According to HSE12, Rb2LiAgThO4 (space group Cm) (remark: doubtful: the cell and its end members may not have kept one structure) has a mixing energy relative to Rb2Li2ThO4 and Rb2Ag2ThO4 in the C2/m structure of 27.43 meV/atom.